formula & symmetry & system & method & remark & result \\
\hline
VMoN$_2$ & P$\bar{3}$m1 & (10$\bar{1}$0) slab, 7.3-Å-thick slab & PET-OMat-S (machine-learned potential) & - & surface energy γ 1.94 J m-2 \\
ordered Al$_{0.2}$Sc$_{0.8}$N & R$\bar{3}$m & neutral N-site vacancy (site 3 of 3), 40-atom supercell, referenced to the pure elements & r2SCAN & - & ΔE$_f$ 4.23 eV \\
bcc K & - & (111) slab, 16.6-Å-thick slab & r2SCAN & doubtful: the k-mesh, or the interpolation on it, may be too coarse & electronic density of states near the Fermi level (within about 0.2 eV) 0.864 states/eV per atom \\
AlVC$_2$ & P3m1 & - & MACE-MPA-0 (machine-learned potential) & - & VRH shear modulus G 56.94 GPa; aggregate Young's modulus Y (VRH) 152.4 GPa; elastic stiffness c11 290.4 GPa; elastic stiffness c12 206.7 GPa; elastic stiffness c13 81.28 GPa; elastic stiffness c33 187.4 GPa \\
Ge$_2$Sc$_2$Te$_5$ & P$\bar{3}$m1 & neutral Te interstitial, 36-atom host supercell & rVV10 & doubtful: the moment doesn't fit the electron count, so bands are partly filled on this k-mesh & total magnetic moment per cell 0.653 μ_B; maximum local spin moment 0.140 μ_B \\
β-brass (CuZn) & Pm$\bar{3}$m & (110) slab, 14.7-Å-thick slab & revPBE+D3(BJ) & doubtful: it includes the strain energy of another functional's geometry & surface energy γ 2.21 J m-2 \\
beta-TaNO & - & (001) slab, 10.3-Å-thick slab & PBE & - & ionization energy 6.92 eV \\
tetragonal SrHfO$_3$ & - & substitutional vanadium impurity at the Hf site, 1-in-8 replacement & PBEsol+U & - & total magnetic moment per cell 1.001 μ_B; maximum local spin moment 1.075 μ_B \\